Simulation summary

## WPt3 (Pmmn), neutral W vacancy, 32-atom cell
DFT-r2SCAN results
average outward displacement of the defect's nearest neighbors: 0.009 Å
largest atomic shift in the host crystal: 0.052 Å

## ordered MoSe1.5Te0.5 (No. 160), neutral molybdenum antisite on the tellurium site, simulation box of 24 atoms
r²SCAN+rVV10 results
average outward displacement of the defect's nearest neighbors: -0.087 Å
largest atomic shift in the host crystal: 0.094 Å

## RbPS3 (No. 71), neutral sulfur vacancy (3-fold site), simulation box of 40 atoms
DFT-HSE06 results
average outward displacement of the defect's nearest neighbors: -0.326 Å
largest atomic shift in the host crystal: 0.352 Å

## Rh4Zr3Mg (No. 166), neutral magnesium vacancy, simulation box of 32 atoms
DFT-r2SCAN results
average outward displacement of the defect's nearest neighbors: 0.000 Å
largest atomic shift in the host crystal: 0.079 Å

## SnAlZr10Sb4 (No. 5), neutral zirconium vacancy (6-fold site), simulation box of 32 atoms
DFT-r2SCAN results
average outward displacement of the defect's nearest neighbors: -0.124 Å
largest atomic shift in the host crystal: 0.146 Å

## Cu5NiCo2 (No. 25), neutral nickel vacancy, simulation box of 32 atoms
DFT-PBEsol results
average outward displacement of the defect's nearest neighbors: -0.017 Å
largest atomic shift in the host crystal: 0.032 Å

## AlAsSe3 (No. 12), neutral selenium vacancy (next to 2 Al and 1 As), simulation box of 30 atoms
r²SCAN+D3(BJ) results
average outward displacement of the defect's nearest neighbors: -0.021 Å
largest atomic shift in the host crystal: 0.646 Å

## Si6C (No. 160), neutral silicon vacancy (site 10 of 12), simulation box of 42 atoms
DFT-r2SCAN results
average outward displacement of the defect's nearest neighbors: -0.516 Å
largest atomic shift in the host crystal: 1.162 Å

## Al7Ag2La2Sr (No. 12), neutral silver vacancy, simulation box of 36 atoms
DFT-r2SCAN results
average outward displacement of the defect's nearest neighbors: -0.029 Å
largest atomic shift in the host crystal: 0.081 Å

## Al2In2AsSb3 (No. 1), neutral antimony antisite on the arsenic site, simulation box of 32 atoms
DFT-HSE06 results
average outward displacement of the defect's nearest neighbors: 0.141 Å
largest atomic shift in the host crystal: 0.150 Å

## Zr3Hf4C7 (No. 166), neutral carbon vacancy (site 4 of 4), simulation box of 42 atoms
DFT-r2SCAN results
average outward displacement of the defect's nearest neighbors: 0.109 Å
largest atomic shift in the host crystal: 0.111 Å

## MnMg2Se3 (No. 8), neutral manganese vacancy, simulation box of 30 atoms
DFT-r2SCAN results
remark: not the ground state
average outward displacement of the defect's nearest neighbors: 0.027 Å
largest atomic shift in the host crystal: 0.194 Å